Compound; System; Functional; Remark; Lower limit of log10 of the uptake rate on Ru(0001) over that on dried SiO2 (350 °C); Upper limit of log10 of the uptake rate on Ru(0001) over that on dried SiO2 (350 °C)
bare Ru(0001) versus dried amorphous SiO2, with strained, exposed Si and 1.4 free OH per nm²; "initial uptake of tricarbonyl(trimethylenemethane)ruthenium after the inhibitor aniline (100 Pa; a layer with a one-molecule gap in each cell wherever it stays), precursor gas at 10 Pa"; transition-state theory on optB88-vdW//r²SCAN+rVV10 (no better than guessing on published processes); "r2SCAN+rVV10 missed its lab check on sticking probabilities; first steps on ideal surfaces, not a film's selectivity; one patch of a glass that a learned potential made; the limits are for a further step that takes 1 s or no time; the slab has a lower form; this approach missed its lab check on selectivity; uptake on Ru(0001) may be too high"; 5.0; 10.1